* Ga6AgLa (space group P4/mmm), neutral Ag-site vacancy (V_Ag), 32-atom supercell, elemental reference states: r²SCAN-L (remark: doubtful: it includes the strain energy of another functional's geometry) formation energy E_f 0.07 eV
* Pd3Mo2, (001) surface slab, approximately 10 Å thick, {100} in cubic notation: PBEsol a-axis length 2.717 Å, mean nearest-neighbor separation 2.686 Å, thickness between the outermost atoms 7.778 Å
* Na2CsF3 (space group Immm): HSE06 a-axis length 3.968 Å, b-axis length 4.579 Å, c-axis length 11.73 Å, D_calc 3.676 g/cc, mean nearest-neighbor separation 2.384 Å, shortest interatomic distance d_min 2.245 Å
* In8Ag3CuAu2 (space group P1): r2SCAN volume 21.8 Å^3/atom
* Si2AsNO (space group P21): HSE06 ΔE_f -1.10 eV per atom
* AgKC2 (space group P4/mmm): PBEsol calculated band gap 2.17 eV
* ScCu4In3O8 (space group P2/m), neutral Cu vacancy (site 2 of 2), 32-atom cell: r2SCAN average outward breathing displacement of the defect's nearest neighbours 0.057 Å, maximum atomic displacement in the host lattice 0.098 Å
* NiCoB (space group Fdd2): PBEsol Debye temperature from elastic constants 532.2 K
* SnSi3C (space group Cm): PET-OMAD-S (machine-learned potential) volume 17.5 Å^3/atom
* Sn2CuSeS3 (space group R-3m), neutral C in an interstitial position (C_i), 28-atom supercell: r2SCAN density of states N(E) averaged over approximately E_F ± 0.4 eV 0.198 states/eV per atom
* TaZr2Ba3O9 (space group P-3m1), neutral Ba-on-Zr antisite defect (Ba_Zr), 30-atom supercell: r2SCAN average outward breathing displacement of the defect's nearest neighbours 0.266 Å, maximum atomic displacement in the host lattice 0.886 Å
* BaZn2InSn (space group P4/nmm): vdW-DF-C09 density of states N(E) averaged over approximately E_F ± 0.2 eV 0.340 states/eV per atom
* Fe3B4 (space group Immm), (010)-oriented surface, d_slab = 5.9 Å: PBEsol mean nearest-neighbor separation 1.864 Å, height difference between the highest and lowest nuclei in the film 4.636 Å, shortest interatomic distance d_min 1.662 Å
* Zn5MgSTe3Se2 (space group Pm): HSE06 D_calc 4.926 g/cc, mean nearest-neighbor separation 2.505 Å, a-axis length 7.255 Å, b-axis length 4.180 Å, c-axis length 10.27 Å, angle between the a and c axes of the conventional cell 90.42 deg
* MnS2O6F2 (space group P-3), sheet, 1 layer: r²SCAN+rVV10 ionization potential (IP) 6.49 eV
* TiTaMoAl (space group P4mm): BLYP density of states N(E) averaged over approximately E_F ± 0.4 eV 0.583 states/eV per atom
* Ni3CoVSi7 (space group Amm2): LDA density of states N(E) averaged over approximately E_F ± 0.4 eV 0.393 states/eV per atom
* MgSc2Hf (space group R-3m): optPBE-vdW density of states N(E) averaged over approximately E_F ± 0.2 eV 1.417 states/eV per atom, average v_F 1.652 10⁵ m/s
* In2CuAu7Sb2 (space group C2/m): PBEsol a-axis length 5.554 Å, b-axis length 5.554 Å, c-axis length 16.87 Å
* Ba4GeBr4 (space group C2/m), (001)-oriented surface, d_slab = 10.0 Å: r2SCAN E_surf 0.12 J m-2
* Pt2Sn2TiSe10 (space group P3m1), Sb substituting for Pt (Sb_Pt) (site 1 of 2), 1 out of 6: HSE06 (remark: doubtful) net spin magnetisation per cell 0.500 Bohr magnetons, max. atomic spin moment m_s 0.082 Bohr magnetons
* CrV (space group Fd-3m), (111)-oriented surface, d_slab = 16.6 Å: PBEsol electron work function 4.14 eV
* Cr4TaTi (space group F-43m): r2SCAN density of states N(E) averaged over approximately E_F ± 0.4 eV 0.662 states/eV per atom
* BiMg2O4 (space group I41/amd), neutral C in an interstitial position (C_i), 28-atom supercell, elemental reference states: LDA (remark: doubtful: it includes the strain energy of another functional's geometry) formation energy E_f -0.04 eV
* BiAgBaTe3 (space group P21/m), (010)-oriented surface, d_slab = 9.0 Å: HSE06 E_surf 0.33 J m-2
* PtRh2Ir (space group P4/mmm), (110)-oriented surface, d_slab = 5.7 Å: r²SCAN+SOC electron work function 5.28 eV
* Al2CuIr (space group Cmme), Ge substituting for Al (Ge_Al) (14-fold site), 1 out of 24: r2SCAN energy of substitution 2.09 eV
* AlCuNi2 (space group I4/mmm), (100)-oriented surface, d_slab = 3.7 Å: mBEEF calculated band gap 0.00 eV
* HfCaGeO5 (space group C2/c), Cl substituting for O (Cl_O) (site 1 of 3), 1 out of 20: HSE06 energy of substitution 4.71 eV
* cation-ordered rock salt NbLi3O4, N substituting for O (N_O) (next to 3 Li and 3 Nb), 1 out of 16: r2SCAN net spin magnetisation per cell 1 Bohr magnetons, max. atomic spin moment m_s 0.514 Bohr magnetons
* FeCo2Ga (space group Fm-3m), Mo substituting for Fe, 1 in 8: PBEsol+DMFT maximum long-time d-shell magnetic moment in the paramagnetic phase 2.599 Bohr magnetons, instantaneous d-shell moment (maximum over sites) 2.797 Bohr magnetons
* As2Se3 (space group C2/m), Ti substituting for As (Ti_As) (6-fold site), doped with 12.5% titanium: PBEsol+SOC (remark: doubtful: the moment doesn't fit the electron count, so bands are partly filled on this k-mesh) net spin magnetisation per cell 0.507 Bohr magnetons, max. atomic spin moment m_s 0.427 Bohr magnetons, largest single-atom μ_orb (magnitude) 0.020 Bohr magnetons